formula; space group; case; functional; remark; formation energy [eV/atom]; observed
TiMo2N3; P-6m2; -; PET-OMat-S (machine-learned potential); -; -0.83; -
BaHgFeAs2; F222; -; PET-OMat-S (machine-learned potential); -; -0.27; -
IrNiSi2; Pmn2_1; -; SevenNet-0 (machine-learned potential); doubtful: it relaxed to a cell whose proportions differ from the given one's by over 8%; -0.64; -
GaAl2P2As; P3m1; -; optB88-vdW; -; -0.60; -
Al4GeO8; C2/m; -; DFT (PBE); doubtful: it includes the strain energy of another functional's geometry; -2.64; -
cubic hafnium(IV) nitride; I-43d; -; DFT (PBEsol); -; -1.73; -
HfZr2Nb2N5; Immm; -; DFT (PBEsol); -; -1.66; -
ReSnTe4; P3m1; -; DFT-LDA; doubtful: it includes the strain energy of another functional's geometry; 0.17; -
SiC (silicon carbide); P6_3/mmc; -; r2SCAN meta-GGA; doubtful: it includes the strain energy of another functional's geometry; 0.50; SiC (β, F-43m): formation enthalpy = -65.27 kJ/mol (298.15 K)
ordered Sc0.5Ga0.5N; P-4m2; -; SevenNet-0 (machine-learned potential); -; -1.03; -
ordered Hf0.2Zr0.8N; Immm; -; SCAN; doubtful: it includes the strain energy of another functional's geometry; -1.99; -
ordered SnSe1.25Te0.75; Cm; -; r2SCAN+rVV10; doubtful: it includes the strain energy of another functional's geometry; -0.14; -
Mn3GaN (manganese gallium nitride); Pm-3m; spins ferromagnetic; DFT (PBE); -; -0.32; -
Zr4WC5; R-3m; -; DFT (PBE); -; -0.73; -
CaSrTi2O6; Amm2; -; DFT (PBE); -; -3.13; -
InGaO3; I4/mcm; -; SevenNet-0 (machine-learned potential); -; -1.49; -
HgSn2ZnO4; P4mm; -; rev-vdW-DF2; -; -1.00; -
Ba2RuTaO6; P4/mmm; -; MS2; doubtful: it includes the strain energy of another functional's geometry; -2.65; -
rutile-type ferrous fluoride; -; -; DFT (PBEsol); -; -1.82; formation enthalpy = -2.443 eV/atom (tetragonal, 298 K)
ordered Ni2Ge0.5Si0.5; R-3m; -; DFT (PBE); -; -0.25; -
ReMn5Pt2; P4/mmm; -; DFT-LDA; doubtful: it includes the strain energy of another functional's geometry; -0.03; -
TaMo; Cmmm; -; r2SCAN meta-GGA; -; -0.10; -
CdSnO3; Pnma; -; PBE+D3; doubtful: it includes the strain energy of another functional's geometry; -1.39; -
Be3CS; P3m1; -; PBE+D3(BJ); -; -0.12; -
In3As2Sb; Imm2; -; DFT (PBEsol); -; -0.15; -
CaMn2O3; P2_1/m; -; PBE+U; -; -2.35; -
Rb2LiBiCl6; P4/mmm; -; DFT (PBEsol); -; -1.55; -
BaCaHf2O6; Pm; -; DFT (PBE); doubtful: it includes the strain energy of another functional's geometry; -3.22; -
Sr3TlMnO6; C2/c; -; PBE+U; -; -2.45; -
W6ZnSiS6; P-6; -; PET-OMAD-S (machine-learned potential); -; -0.23; -
Pd4GeSi3; Pm; -; SevenNet-0 (machine-learned potential); doubtful: it relaxed to a cell whose proportions differ from the given one's by over 8%; -0.53; -
willemite-II silicon nitride; -; -; DFT-LDA; doubtful: it includes the strain energy of another functional's geometry; -1.44; Si3N4 (β, P63): formation enthalpy = -852 kJ/mol